First-principles data

crystal & symmetry & case & theory & electron work function [eV] & expt. \\
\hline
Co4PtNi & Pmm2 & (110) surface, 4.1 Å film & r2SCAN & 4.99 & - \\
(110) TiIr2In surface & P4/mmm, no. 123 & slab thickness = 8.4 Å & r2SCAN & 4.57 & - \\
(100) ordered BeSn0.5Ge0.5P2 surface & I-4, no. 82 & slab thickness = 7.9 Å & r2SCAN & 5.17 & - \\
PtSeTe & C2/m & (010) surface, 8.0 Å film & HSE06 & 5.11 & - \\
Zr2RhAu6 & C2/m & (001) surface, 12.5 Å film & PBEsol & 4.71 & - \\
Ni3Cu & R-3m & (11-20) surface, 7.4 Å film & WC & 4.16 & - \\
(100) HfRhPtIn surface & I-4m2, no. 119 & slab thickness = 6.3 Å & v2-sregTM & 4.27 & - \\
(100) TaB surface & Cmcm, no. 63 & slab thickness = 6.5 Å & r2SCAN & 4.32 & TaB (Cmcm): work function = 2.9 eV \\
Sc5PtIn4 & P4/mmm & (101) surface, 9.6 Å film & r2SCAN+SOC & 3.53 & - \\
RhCo3 & P4/mmm & (110) surface, 7.2 Å film & PBEsol & 4.83 & - \\
MgZrPtPd & F-43m & (110) surface, 9.2 Å film & PBEsol & 4.04 & - \\
(010) Ni3Sn2Sb2 surface & Cm, no. 8 & slab thickness = 8.1 Å & r2SCAN+rVV10 & 4.65 & - \\